Computed values

1. LaPdRuSn₂ intermetallic (space group I-4m2, No. 119): PET-MAD-S 1.6 (machine-learned potential) frequency of the lowest Γ-point optical mode (negative values denote imaginary frequencies) 59.20 cm-1
2. BaSrCuO₃ (barium strontium copper oxide) (space group C2/m, No. 12): MACE-MPA-0 (machine-learned potential) frequency of the lowest Γ-point optical mode (negative values denote imaginary frequencies) 69.73 cm-1
3. SnSiO₄ (space group C2, No. 5): MACE-MPA-0 (machine-learned potential) frequency of the lowest Γ-point optical mode (negative values denote imaginary frequencies) 74.17 cm-1
4. InGa₂B₂P₅ (space group I-4m2, No. 119): PBEsol frequency of the lowest Γ-point optical mode (negative values denote imaginary frequencies) 66.63 cm-1
5. Bi₂Sb₂Se₃Te₃ (space group C2/m, No. 12): MACE-MPA-0 (machine-learned potential) frequency of the lowest Γ-point optical mode (negative values denote imaginary frequencies) 33.15 cm-1
6. RuPdZnPb intermetallic (space group P4mm, No. 99): MACE-MPA-0 (machine-learned potential) frequency of the lowest Γ-point optical mode (negative values denote imaginary frequencies) 64.33 cm-1
7. RhAuPb₄ intermetallic (space group I422, No. 97): PET-OMat-S (machine-learned potential) frequency of the lowest Γ-point optical mode (negative values denote imaginary frequencies) 33.35 cm-1
8. TiSiO₄ (space group Cmmm, No. 65): rigid-ion Morse (force field) frequency of the lowest Γ-point optical mode (negative values denote imaginary frequencies) 39.44 cm-1
9. AuCu₃Sn₄ intermetallic (space group C2/m, No. 12): PET-OMat-S (machine-learned potential) frequency of the lowest Γ-point optical mode (negative values denote imaginary frequencies) 51.22 cm-1
10. Pb₄SnSe₅ (lead tin selenide) (space group I4/mmm, No. 139): PET-OMat-S (machine-learned potential) frequency of the lowest Γ-point optical mode (negative values denote imaginary frequencies) -52.23 cm-1
11. K₂PbSiTe₄ (space group C2/m, No. 12): PET-MAD-S 1.6 (machine-learned potential) frequency of the lowest Γ-point optical mode (negative values denote imaginary frequencies) 49.79 cm-1
12. Ni₂SeTe (space group P4mm, No. 99): PBE+D3(BJ) frequency of the lowest Γ-point optical mode (negative values denote imaginary frequencies) 111.1 cm-1
13. Ta₅MoC₆ (tantalum molybdenum carbide) (space group C2/m, No. 12): PET-OMat-S (machine-learned potential) frequency of the lowest Γ-point optical mode (negative values denote imaginary frequencies) -56.88 cm-1
14. CoPdNi intermetallic (space group P3m1, No. 156): EAM (force field) frequency of the lowest Γ-point optical mode (negative values denote imaginary frequencies) 87.45 cm-1
15. AuInSn intermetallic (space group R-3m, No. 166): PBEsol frequency of the lowest Γ-point optical mode (negative values denote imaginary frequencies) 35.07 cm-1
16. Tl₃Br₂I (space group P-6m2, No. 187): PET-MAD-S 1.6 (machine-learned potential) frequency of the lowest Γ-point optical mode (negative values denote imaginary frequencies) 27.11 cm-1
17. InGaAlN₃ (indium gallium aluminum nitride) (space group P2₁, No. 4): PET-OMAD-S+D3(BJ) (machine-learned potential) frequency of the lowest Γ-point optical mode (negative values denote imaginary frequencies) 117.1 cm-1
18. SnPtSe₄ (tin platinum selenide) (space group Imma, No. 74): PET-OMat-S (machine-learned potential) frequency of the lowest Γ-point optical mode (negative values denote imaginary frequencies) 53.61 cm-1
19. TaNbC₂ (tantalum niobium carbide) (space group P-6m2, No. 187): MACE-MPA-0 (machine-learned potential) frequency of the lowest Γ-point optical mode (negative values denote imaginary frequencies) 116.6 cm-1
20. Mg2Pt3O8 (space group R-3m): PBEsol frequency of the lowest Γ-point optical mode (negative values denote imaginary frequencies) 134.2 cm-1, average high-frequency dielectric constant 5.869, directionally averaged long-wavelength refractive index 2.423
21. In₆PSb₅ (space group P-3m1, No. 164): PET-OMAD-S (machine-learned potential) frequency of the lowest Γ-point optical mode (negative values denote imaginary frequencies) 31.21 cm-1
22. PdNiSi₂ (palladium nickel silicide) (space group Pmn2₁, No. 31): SevenNet-0 (machine-learned potential) (remark: doubtful: it relaxed to a cell whose proportions differ from the given one's by over 8%) frequency of the lowest Γ-point optical mode (negative values denote imaginary frequencies) 82.94 cm-1
23. YScAlN3 (space group P3m1): PBE frequency of the lowest Γ-point optical mode (negative values denote imaginary frequencies) 139.4 cm-1, average high-frequency dielectric constant 9.350
24. Sr₂HfSnO₆ (strontium hafnium tin oxide) (space group I4/m, No. 87): SevenNet-l3i5 (machine-learned potential) frequency of the lowest Γ-point optical mode (negative values denote imaginary frequencies) -85.46 cm-1